Computed values

1. 2H-SiC in P6$_{3}$mc, hexagonal, -1.5% biaxial strain in the (0001) plane: PBEsol on HSE06 bands + spin-orbit coupling (remark: doubtful) 300 K electron mobility averaged within the strain plane 1370 cm²/(V s); vs experimental value: unstrained SiC (phase not stated): electron mobility 400 cm²/(V s)